First-principles data

vacant O site near the interface of amorphous Al2O3 on bixbyite-phase In2O3(001), 1.1 Å into the amorphous Al2O3 from interface 2, at a site bonded to 3 Al + 1 In by TASK (remark: one site in one model; shallow levels aren't counted; a nearby site is lower; a lower state of another sort isn't counted; a lower structure may be missing) -> charge state stable throughout the bixbyite In2O3 bandgap 2 e